With r2SCAN, we obtain for MgPd7Sb2As2 (I4/mmm) a real permittivity ε′ at 633 nm of -11 and an imaginary permittivity ε″ at 633 nm of 20.
Calculations on AlTaGe (F222) with r2SCAN yield a real permittivity ε′ at 633 nm of 7.7 and an imaginary permittivity ε″ at 633 nm of 22.